1. Ag3VS4 in P-43m: r²SCAN+rVV10 smaller of the donor d-orbital contribution to the VBM and the acceptor d-orbital contribution to the CBM 29 %
2. GdSc2 in P6/mmm: DFT-PBE maximum on-site magnetic moment 7.17 Bohr magnetons, spontaneous magnetization 0.00 T, magnitude of the spin polarization at the Fermi level 0.0 %, energetic preference for ferromagnetism over the lowest-lying alternative ordering -49 meV per magnetic atom
3. BaV2OF6 in Cc: DFT (r2SCAN) mean atomic volume 13 Å³/atom
4. ReMnB4 in P-6m2: DFT-PBE formation energy from the elements -0.4 eV/atom